Calculated properties

LiGdO2 (space group R-3m, #166) was studied in r2SCAN, where its ΔHf equals -2.9 eV per atom.